DFT results

According to HISS, an O vacancy near the interface of amorphous Al2O3 on amorphous InGaZnO4 (2.0 Å into the amorphous Al2O3 from interface 2) (remark: one site in one model; one charge is only metastable; a lower structure may be missing; the same calculation in HSE06 missed its lab check) has a transition level above valence band of amorphous InGaZnO4 (+2/+1) of 5.49 eV and a transition level above valence band of amorphous InGaZnO4 (+2/0) of 4.53 eV.
According to harmonic transition-state theory on rev-vdW-DF2, the reaction CH3N(C)CHC* → CH3NC* + CHC* on Ni(111) (remark: this method missed its lab check on barriers) has a log10 of the forward rate constant in s⁻¹ (200 °C) of 1.8, a log10 of the forward rate constant in s⁻¹ (300 °C) of 3.9, a log10 of the forward rate constant in s⁻¹ (400 °C) of 5.3 and a log10 of the backward rate constant in s⁻¹ (300 °C, per site at unit coverages) of 1.4.
According to ωB97M-V//ωB97X-D3(BJ), the gas-phase protolysis Ni(CH2CHCH2)Cp + N2H4 → Ni(CH2CHCH2)(NH2NH) + CpH (remark: this method missed its lab check on transition metals' reaction enthalpies) has a reaction enthalpy at 298 K of 81.4 kJ/mol, a Gibbs energy of reaction at 100 °C and 1 bar of 78.7 kJ/mol, a Gibbs energy of reaction at 200 °C and 1 bar of 77.5 kJ/mol, a Gibbs energy of reaction at 300 °C and 1 bar of 76.3 kJ/mol and a Gibbs energy of reaction at 400 °C and 1 bar of 75.0 kJ/mol.
At the HSE06 on r2SCAN geometries level, an O atom (of a hydroxyl; neighbours Ga at 2.06 Å (which has 5 O), In at 2.12 Å (5 O), Zn at 2.21 Å (4 O); H at 0.980 Å; 0.98 Å from the defect) at interstitial H (charge -1; as a hydroxyl; nearest metals In at 2.5 Å, Zn at 2.6 Å, Ga at 2.6 Å, In at 2.6 Å and In at 3.0 Å) in amorphous oxide with a metal composition of In:Ga:Zn = 2:1:1 (remark: such values missed their lab check; a learned potential made the glass; it may ionize in a larger cell; metals trap two of the electrons, and in HSE06 such forms are almost never as stable as charge +1; includes a lasting rearrangement of the glass) shows a quadrupole coupling C_Q of ¹⁷O of -5.02 MHz and a field-gradient asymmetry η of 0.32.
At the HSE06 level, an O–O defect pair (O(i)–O(i)) in 4H-SiC (4H polytype, charge -1, spin 1/2, about C1 symmetry, nucleus: C with 4 Si at 1.86 to 1.90 Å, 2.92 Å from the atom with the most spin) (remark: this charge is never the stable one) shows a principal ¹³C hyperfine value (smallest in size) of 6.42 MHz, a principal ¹³C hyperfine value (middle in size) of 6.52 MHz, a principal ¹³C hyperfine value (largest in size) of 16.5 MHz and a core-polarization part of the isotropic ¹³C hyperfine coupling of -3.23 MHz.
According to r2SCAN+rVV10, the 180° domain wall on (11-20) in wurtzite Al0.833Mg0.083Ti0.083N (the armchair inversion boundary, one random arrangement of 240 sites) (remark: not checked against measurements) has a wall energy of 274 mJ/m² and a mean barrier for the wall to move one step, held flat of 238 mJ/m².
According to optB88-vdW//rev-vdW-DF2, the reaction Ni(CH2CHCH2)(Cp)* → Ni(CH2CHCH2)* + (Cp)* on Ni/Si-terminated NiSi(111) precovered with 13.0 Si per nm² (1.16 nm² of surface per periodic cell) (remark: this method puts whole depositions too far uphill) has a reaction energy (each species adsorbed separately) of -2.10 eV.
At the transition-state theory on PBEsol with r2SCAN+rVV10's prefactor level, P_1 on clean InP(110) (remark: the same calculation in r2SCAN+rVV10 missed its lab check on barriers) shows a rate per path of hopping in the easiest direction (25 °C) of 6500 s⁻¹, a rate per path of hopping in the easiest direction (100 °C) of 440000 s⁻¹, a rate per path of hopping in the easiest direction (250 °C) of 5.4e+07 s⁻¹ and a rate per path of hopping in the easiest direction (400 °C) of 7.8e+08 s⁻¹.
According to LDA, tetragonal HfO2:Ti (P42/nmc, Ti at 9.38% of cations) (cell and ions relaxed to zero stress, single Hf29Ti3O64 SQS cell) (remark: not checked against measurements; the tetragonal cell is distorted, and is tetragonal only on average) has a shortest edge of the pseudocubic cell of 4.988 Å, a middle edge of the pseudocubic cell of 5.005 Å and a longest edge of the pseudocubic cell of 5.121 Å.
According to r2SCAN-D4//ωB97X-D3(BJ), the gas-phase dissociative electron attachment e⁻ + AlH3(NMe3) → AlH2(NMe3)⁻ + H (remark: not checked against measurements) has a thermochemical threshold energy at 0 K of 3.45 eV.
At the r2SCAN-D4//ωB97X-D3(BJ) level, gas-phase SiHFI2 fragmenting into SiHFI and atomic iodine (remark: not checked against measurements) shows a bond dissociation energy at 0 K of 3.06 eV.
At the HSE06 level, O vacancy near the amorphous Al2O3/amorphous InGaZn4O7 interface (1.0 Å into the amorphous InGaZn4O7 from interface 1, total charge +2, reaction: H in the O vacancy + H on a nearby anion → the vacancy + H2) (remark: one path at one site in one model; not checked against measurements) shows a forward barrier of 0.91 eV, a reverse barrier of 0.60 eV and a reaction energy (final less initial state) of 0.31 eV.